Task: estimate the r2SCAN+SOC result for Sr2TiGaN [P4/mmm].
Answer: net moment 0.2 μB/atom

Q: What does HSE12 give for MnFe2Al2In [I4/mmm] (remark: doubtful: the cell isn't fully relaxed)?
A: The net moment is 1.5 μB/atom.

Q: What does TPSS give for Fe2PtPd [P4/mmm] (biaxial ε∥ = +0.8%, (001) plane)?
A: The net moment is 1.7 μB/atom.

Q: What does r2SCAN+rVV10 give for Heusler MnPd2Sn?
A: The net moment is 1.1 μB/atom.
As measured, it has a saturation moment per atom of 1.06 μB (L21, spontaneous magnetisation at 4.2 or 5 K).

Task: estimate the HSE06 result for K2VBr3F [Immm] (same cell size and shape as K2VCl3F).
Answer: net moment 0.4 μB/atom

Task: estimate the PBEsol result for DyIrSi3 [I4mm].
Answer: net moment 0.9 μB/atom

Task: estimate the r2SCAN result for gupeiite (triiron silicide) (under uniaxial strain of -0.8% in the [001] direction).
Answer: net moment 1.7 μB/atom
Experiment gives unstrained Fe3Si (D0_3 (AlFe3 type), Fm-3m) a saturation moment per atom of 1.21 μB (6.5 K).

Task: estimate the PBEsol result for Cs2MoF5 [P4/mmm] (biaxial ε∥ = -0.75%, (001) plane) (remark: not the ground state).
Answer: net moment 0.4 μB/atom

Q: What does TM give for 1T-VTe2 [P-3m1]?
A: The net moment is 0.4 μB/atom.

Q: What does r2SCAN give for MnPdNi2 [C2/m]?
A: The net moment is 1.4 μB/atom.

Task: estimate the r2SCAN-L result for MnPt7 [I4/mmm].
Answer: net moment 0.0 μB/atom

Task: estimate the HSE06 result for Fe3GaAl2 [P4/mmm] ((001) biaxial strain, ε∥ = -3.6%, ε⊥ = 0).
Answer: net moment 0.9 μB/atom

Q: What does LDA+SOC give for MoN2F4 [P-1] (under uniaxial strain of +0.8% in the [100] direction)?
A: The net moment is 0.3 μB/atom.

Task: estimate the PBEsol result for Nb5Fe [P4/mmm] (biaxial ε∥ = +1.6%, (001) plane).
Answer: net moment 0.1 μB/atom

Q: What does r2SCAN give for SbCrO3 [R3c]?
A: The net moment is 0.0 μB/atom.

Q: What does HSEsol give for L21 MnFe2Ga [Fm-3m] (remark: not the ground state)?
A: The net moment is 2.5 μB/atom.